Computed values

monoclinic AlNbO4 in C2/m, Si on Al's site by r2SCAN with HSE06 band edges (remark: further charges may be stable) => 300 K emission peak width (FWHM) for capture of a VBM hole by the 0 charge state 0.67 eV
monoclinic ZnC2O4 in P2_1/c, Vac_O, Wyckoff position 4e (0.36, 0.71, 0.64), at the chemical potential limit most favorable to the defect by r2SCAN with HSE06 band edges (remark: further charges may be stable) => formation energy (charge +2, Fermi level at VBM) -1.45 eV, formation energy (charge +1, Fermi level at VBM) 0.64 eV, formation energy (charge 0, Fermi level at VBM) 2.52 eV, formation energy (charge -1, Fermi level at VBM) 6.57 eV, formation energy (charge -2, Fermi level at VBM) 11.03 eV
monoclinic Ag3BiCd2O6 in C2/m by r2SCAN with HSE06 band edges => Fermi-level limit for hole doping measured upward from the top of the valence band 0.87 eV, n-type pinning energy below the conduction band minimum -1.54 eV
BaMo0.25Sn0.75O3 in Pm-3m, disordered solid solution by r2SCAN+U => mixing enthalpy ΔH_mix 5.1 meV per atom, alloy interaction parameter 0.136 eV per shared site, spin magnetisation per atom 0.00 Bohr magnetons per atom, volumetric mass density 7.07 g/cm^3, relative excess volume V^E/V_Vegard 0.3 %
tetragonal HgBeS2 in I-42d, Al_Be, Δμ at the growth limit of lowest defect ΔHf by r2SCAN with HSE06 band edges => formation energy (charge +1, Fermi level at VBM) -1.41 eV, formation energy (charge 0, Fermi level at VBM) 1.07 eV, formation energy (charge -1, Fermi level at VBM) 4.12 eV
orthorhombic CaTiO3 in Pnma, Ti_Ca, Δμ at the growth limit of lowest defect ΔHf by r2SCAN with HSE06 band edges (remark: further charges may be stable; By its imaginary polar vibration the perfect crystal would distort at 0 K, and these numbers are for the undistorted form) => defect formation enthalpy with the Fermi energy at midgap -2.26 eV
tetragonal AuCl in I4_1/amd, Vac_Au by r2SCAN+rVV10 with HSE06 band edges (remark: further charges may be stable) => number of unpaired electrons in the 0 charge state 1, number of unpaired electrons in the -1 charge state 0.00
rhombohedral Sr6BiFe(BO3)6 in R-3, (31-42) surface, outermost layer 2 O, subsurface O by r2SCAN+U => surface energy 1.1 J/m^2
monoclinic YBiSe3 in P2_1/m, F_Se, atomic position 2e: 0.98, 0.25, 0.66 by r2SCAN+rVV10 with HSE06 band edges (remark: further charges may be stable) => 300 K emission peak width (FWHM) for capture of a VBM hole by the 0 charge state 0.45 eV
ferroelectric orthorhombic HfO2, La_Hf-Ta_Hf complex by DFT-r2SCAN => Eb ((La_Hf-Ta_Hf)^+ formed from La_Hf^0 + Ta_Hf^+, energy cost of separating the pair) 0.16 eV, Eb ((La_Hf-Ta_Hf)^0 formed from La_Hf^- + Ta_Hf^+, energy cost of separating the pair) 0.31 eV, Eb ((La_Hf-Ta_Hf)^- formed from La_Hf^- + Ta_Hf^0, energy cost of separating the pair) 0.21 eV, Eb ((La_Hf-Ta_Hf)^3- formed from La_Hf^- + Ta_Hf^2-, energy cost of separating the pair) 0.25 eV
LaB3O6 in C2/c by DFT-r2SCAN => formation energy -3.0 eV per atom
monoclinic IrV3O9 in C2/c, H_i by DFT-HSE06 => (+/0) CTL above the VBM 0.56 eV, (+/0) CTL below the CBM 1.11 eV
trigonal Sr3MnSi2O8 in P-3m1, (11-20) surface, outermost layer 2 O, subsurface Sr3MnSi2O4, from the bulk band edges by r2SCAN+U => ionization potential (IP) 5.4 eV
monoclinic Ca5Pt2 in C2/c, (001) surface, outermost layer half a plane of Ca, subsurface Ca and CaPt by DFT-r2SCAN => work function 2.8 eV
PtP2S6 in C2, (001) surface, ending in 3 S over P, from the bulk band edges by DFT-HSE06 => ionization potential (IP) 6.7 eV
monoclinic BaGa2Ge2O8 in P2_1/c, Sb_Ge, atomic position 4e: 0.44, 0.7, 0.07 by r2SCAN with HSE06 band edges => (+/0) CTL above the VBM 3.54 eV, (+/0) CTL below the CBM 1.78 eV, (0/-) CTL above the VBM 3.58 eV, (0/-) CTL below the CBM 1.75 eV
K4B10O15(OH)4 in C2/c, interstitial B by r2SCAN with HSE06 band edges (remark: further charges may be stable) => number of unpaired electrons in the +3 charge state 0.00, number of unpaired electrons in the +2 charge state 1, number of unpaired electrons in the +1 charge state 0.00, number of unpaired electrons in the 0 charge state 1, number of unpaired electrons in the -1 charge state 0.00, number of unpaired electrons in the -3 charge state 0.00
orthorhombic BaLa2NiO5 in Immm, (010) surface, outermost layer 2 O, subsurface BaLa2NiO, from the bulk band edges by r2SCAN+U => ionization potential (IP) 5.2 eV
monoclinic Ba4Ga2O7 in P2_1/c, Vac_Ba, atomic position 4e: 0.25, 0.55, 0.79 by r2SCAN with HSE06 band edges => emission bandwidth at room temperature for electron capture by a center of charge -1 0.64 eV
FeCoB in Fmmm, (001) surface, ending in 2 Fe over Co by DFT-r2SCAN => work function 4.5 eV
orthorhombic UO2Cl2 in Pnma, Vac_O, 4c position, (x, y, z) = (0.3, 0.25, 0.94) by r2SCAN with HSE06 band edges (remark: further charges may be stable) => 300 K emission peak width (FWHM) for capture of a VBM hole by the 0 charge state 0.50 eV
tetragonal LuTaO4 in I4_1/a, Zr_Lu, Δμ at the growth limit of lowest defect ΔHf by r2SCAN with HSE06 band edges => defect formation enthalpy with the Fermi energy at midgap -1.11 eV
tetragonal BeCdSn2As4 in I-4, Li_Be by DFT-HSE06 => (0/-) CTL above the VBM 0.02 eV, (0/-) CTL below the CBM 0.81 eV
monoclinic MgH2Se2O8 in P2_1/c, (001) surface, outermost layer half a plane of Mg, subsurface O by DFT-r2SCAN => surface energy 0.4 J/m^2